Calculated properties

Formula & Symmetry & Case & Theory & Remark & Result \\
\hline
monoclinic ZnNb5S12 & P2/c, monoclinic & - & optB88-vdW & - & ΔEf -1.0 eV atom⁻¹ \\
(0001) hexagonal Hg3Al2C surface & P63/mmc, hexagonal & - & r2SCAN & - & specific surface energy 0.6 J m-2 \\
hexagonal Ta2NbC2Sb & P63/mmc, hexagonal & - & r2SCAN & - & density 11.78 g/cm3; cohesive energy 7.02 eV atom⁻¹; total DOS at the Fermi energy 0.576 per eV per atom \\
orthorhombic Zn7In2As2Se7 & F222, orthorhombic & - & r2SCAN & - & ΔEf -0.7 eV atom⁻¹ \\
Ba3In2As4 & C2/c & - & r²SCAN+rVV10 & - & shear modulus μ 22 GPa; Young modulus 55 GPa \\
KInTe2 & R-3m & (10-11) surface & r²SCAN+rVV10 & perhaps lowered by a distortion & specific surface energy 0.3 J m-2 \\
tetragonal CaBe2N2 & P4/mbm, tetragonal & neutral nitrogen monovacancy (VN), N-rich & r2SCAN & - & energy of formation 4.3 eV \\
SrIr2BeB & I4mm & - & r2SCAN & - & shear modulus μ 60 GPa; Young modulus 150 GPa \\
(20-1) monoclinic Li4Sr2CaSi2N6 surface & Cm, monoclinic & - & r2SCAN & - & specific surface energy 0.8 J m-2 \\
Pd2InAl & P4/mmm & - & r2SCAN & - & shear modulus μ 47 GPa; Young modulus 128 GPa \\
Sc5ZrN6 & C2/m & - & r2SCAN & - & total magnetic moment per atom 0.0 μB/atom \\
rock-salt TiC & Fm-3m, cubic & - & PBEsol & - & total magnetic moment per atom 0.0 μB/atom \\
As2S11 & P1 & P on S's site & the study of a defect (r²SCAN+rVV10, against HSE06's band edges) & - & defect formation enthalpy at mid-gap EF under the growth conditions most favourable to the defect 1.59 eV \\
orthorhombic BaGe2 & - & - & PBEsol & - & total magnetic moment per atom 0.0 μB/atom \\
tetragonal Cu23ZnAs7TeS32 & P-42m, tetragonal & - & a learned potential, on a structure that the potential relaxed and DFT didn't & - & V_MLIP (MLIP-relaxed geometry, not DFT-relaxed) 18.35 Å^3/atom; E_f (MLIP energy and geometry, not DFT-relaxed) -0.274 eV atom⁻¹; ML-potential decomposition energy (negative if stable, structure relaxed by the potential and not by DFT) 35 meV/atom \\
(311) cubic ScZrOs2 surface & Fm-3m, cubic & - & r2SCAN & - & vacuum work function 3.4 eV \\